Simulation summary

formula  space group  system  functional  remark  result
amorphous Ga-Zn oxide (Ga:Zn = 1:2)  -  Zn atom (bonded to 4 O; 3.72 Å from the defect) (the higher in coupling of 2 such) at interstitial H (charge -1; as a hydroxyl; nearest metals Ga at 2.3 Å, Ga at 2.5 Å, Ga at 2.5 Å, Zn at 3.0 Å and Zn at 3.5 Å)  LAK on r2SCAN geometries  such values missed their lab check; a learned potential made the glass; metals trap two of the electrons, and in HSE06 such forms are almost never as stable as charge +1  quadrupole coupling C_Q of ⁶⁷Zn 31.1 MHz
titanium nitride  Fm$\bar{3}$m, #225  ordered Sc-for-Ti substitution (1 per 8 Ti sites), neutral Ti7ScN8 cell of symmetry Fm-3m, in tension along [100], other stresses relaxed  r2SCAN  -  shortest Ti-N distance (among the unstrained crystal's neighbours, at the highest stress) 2.05 Å; longest Ti-N distance (among the unstrained crystal's neighbours, at the highest stress) 2.45 Å; shortest Sc-N distance (among the unstrained crystal's neighbours, at the highest stress) 2.13 Å; longest Sc-N distance (among the unstrained crystal's neighbours, at the highest stress) 2.48 Å
amorphous oxide of Ga and Zn in the atomic ratio 5:1  -  O atom (bonded to 2 Ga and 1 Zn; 2.27 Å from the defect) at an O vacancy holding one H (charge +1; as H on metal; the missing O was bonded to 3 Ga; nearest metals Ga at 1.8 Å, Ga at 1.8 Å, Ga at 2.0 Å, Zn at 2.9 Å and Ga at 3.0 Å)  r2SCAN  not checked against measurements; a learned potential made the glass; without the cell's charged background, about 0.2 eV higher per unit of positive charge; with the core hole its sign may differ  initial-state O 1s binding-energy shift (relative to its element's mean in the defect-free film) -0.19 eV; initial-state O 1s binding-energy shift (relative to the same atom without the defect) 0.08 eV
reaction SiH$_{3}$CH$_{3}$* → CH$_{3}$* + SiH$_{3}$* on Si-terminated tetragonal MoSi$_{2}$(112) precovered with 16.9 F per nm²  -  simulation cell of 1.24 nm² in the surface plane  harmonic transition-state theory on rev-vdW-DF2  this method missed its lab check on clean surfaces' barriers; the surface itself rearranges; the layer rearranges into a higher form than its reference, and a lower one may exist; the layer has a lower arrangement that the search missed; may include a further rebuilding of the surface  log10 of the backward rate constant in s⁻¹ (300 °C, per site at unit coverages) -8.6
one carbon atom introduced into the amorphous MoN structure  -  averaged over the simulated samples  r2SCAN on a learned potential's geometries  a learned potential made the glass; too high, as those sites weren't relaxed in DFT  median energy of its other sites above the most stable 2.85 eV
interstitially incorporated La in amorphous Na$_{2}$Si$_{2}$O$_{5}$  -  lowest-energy site per supercell, averaged over supercells  r2SCAN+rVV10 on r2SCAN geometries  not checked against measurements; a learned potential made the glass; a charge between them is left out, as it didn't stay on the guest  transition level above valence band (+3/+1) 2.96 eV
Al$_{7}$BN$_{8}$  Cm, #8  Ta interstitial defect, ordered phase of the alloy  HSE06  a lower state may be missing; a further charge may be stable; this method missed its lab check  highest stable charge 5 e
N DB with three Ga back bonds near the Al$_{2}$SiO$_{5}$/(0001) GaN interface  -  1.0 Å into the GaN from interface 2, the N face, (000-1), of GaN against Al2SiO5, total charge 0, reaction: N-H → bare N + H on a nearby anion  HISS + transition-state theory with a kT/h prefactor  one path at one site in one model; not checked against measurements  log10 of the zero-point-corrected forward rate per second (at 125 °C) -11.1; log10 of the zero-point-corrected forward rate per second (at 400 °C) -1.0
bare Rh(111)  -  ordered monolayer of the alcohol C18H38O (R-OH → RO* + ½ H2, R = octadecyl), 5.36 molecules per nm², 1 per cell  rev-vdW-DF2  this kind of calculation missed its lab check; such tilts were far too large  tilt of the tails from the surface normal 6 degrees
amorphous oxide of In and Zn in the atomic ratio 1:1  -  In atom (with a share of the trapped electrons; neighbours O at 2.07, 2.12 and 2.35 Å; nearest metal Zn at 2.63 Å; 3.38 Å from the defect) at interstitial H (charge -1; as a hydroxyl; nearest metals Zn at 2.4 Å, Zn at 2.5 Å, Zn at 2.6 Å, Zn at 2.8 Å and In at 3.3 Å)  r2SCAN ΔSCF  not checked against measurements; a learned potential made the glass; it may ionize in a larger cell; metals trap two of the electrons, and in HSE06 such forms are almost never as stable as charge +1; without the cell's charged background, about 0.2 eV higher per unit of positive charge  core-level In 3d binding-energy shift (relative to its element's mean in the defect-free film) -0.96 eV
bixbyite yttrium oxide  -  pair made of a Si substitutional on Y and an O-site vacancy, charge 0, spin 1/2, on the Y site with 6 O at a mean 2.28 Å, about C1 symmetry, nucleus: Y with 5 O at 2.14 to 2.36 Å, 3.83 Å from the atom with the most spin  DD-PBE0 on HSE06 geometries  this charge is never the stable one  net spin on the atom (in its Voronoi cell) 0.044 electrons
InAl3P4  P-43m  interstitial Mo, an ordered alloy, with the pure elements as reservoirs  r2SCAN with HSE06 band edges  a lower state may be missing; not checked against measurements  formation energy with Fermi level in mid gap 3.11 eV; most stable charge with Fermi level in mid gap 1 e
binding of neutral C$_{6}$H$_{9}$N$_{3}$O$_{2}$ to [Zr(OH)$_{4}$(H$_{2}$O)$_{2}$] in water yielding [Zr(C$_{6}$H$_{8}$N$_{3}$O$_{2}$)(OH)$_{3}$] and 3 H$_{2}$O  -  ligand, in any protonation state: L-histidinate  ωB97M-V/C-PCM//B3LYP-D4 with no outer waters  not checked against measurements, and ωB97M-V/SMD's mean absolute error on binding constants is 9.3 log units  log10 of the equilibrium constant at 25 °C 13.2
A-lanthanum oxide  -  pair made of a Ge substitutional on La and a Ge substitutional on La, spin-1/2 center with charge +1 and roughly C1 symmetry  DD-PBE0 on HSE06 geometries  this charge is never the stable one  net spin on all the Ge atoms 0.49 electrons; net spin on all the La atoms 0.03 electrons; net spin on all the O atoms 0.48 electrons
NiSi2  -  open step along [11-2] on the (111) surface, fluorite structure, unreconstructed, one layer high  RPBE on rescaled PBEsol geometries  the same calculation in r2SCAN+rVV10 missed its lab check  step formation energy per length (extrapolated to an isolated step from terraces 3.8 to 13.3 Å wide) 135.6 meV/Å
zinc-blende Si$_{0.5}$Ge$_{0.5}$  F$\bar{4}$3m, #216  pair made of a Sn substitutional on Ge and a Si-site vacancy, an ordered alloy, charge -1, spin 1/2, about Cs symmetry, nucleus: Sn with 3 Si at 2.73 Å and 3 Ge at 2.94 to 3.02 Å, part of the defect, 3.02 Å from the atom with the most spin  DD-PBE0 on HSE06 geometries  sensitive to the k-mesh; rough, as it's sensitive to the k-mesh; the isotropic part lacks core polarization  isotropic ¹¹⁹Sn hyperfine coupling a 158 MHz; axial ¹¹⁹Sn hyperfine coupling b (A∥ = a + 2b) -9.10 MHz